Cu3Co2ScO6 (space group P63/mcm) / r²SCAN+U / formation energy -1.56 eV/atom
LiMg$_{2}$Ga$_{2}$AlTe$_{5}$ (space group Cmcm, No. 63) / r²SCAN+rVV10 / formation energy -0.69 eV/atom
CaAl$_{3}$SiCON$_{3}$ (space group R3m, No. 160) / r²SCAN / formation energy -1.61 eV/atom
Sc$_{7}$Ti$_{2}$TaN$_{10}$ (space group P6$_{3}$/mmc, No. 194) / r²SCAN / formation energy -2.08 eV/atom
Sn$_{4}$SbTe$_{7}$ (space group P$\bar{3}$m1, No. 164) / vdW-DF-cx / formation energy -0.19 eV/atom
La$_{5}$Pb$_{2}$Ge$_{2}$ (space group Cmce, No. 64) / r²SCAN / formation energy -0.87 eV/atom
TlVCl$_{6}$ (space group C2/c, No. 15) / r²SCAN+rVV10 / formation energy -1.29 eV/atom
MgIn (space group P4/mmm) / r²SCAN / formation energy -0.14 eV/atom
ordered Hg$_{2}$GaTe$_{3}$I$_{0.5}$Br$_{0.5}$ (space group Pm, No. 6) / r²SCAN+rVV10 / formation energy -0.32 eV/atom
Li3CdZn2In3As3P3 (space group Pmm2) / r²SCAN / formation energy -0.47 eV/atom
Al$_{4}$Ti$_{3}$SnTa$_{2}$Nb$_{2}$O$_{24}$ (space group Pm, No. 6) / r²SCAN / formation energy -3.06 eV/atom
ZnTeO$_{4}$ (space group Cmmm, No. 65) / r²SCAN / formation energy -1.23 eV/atom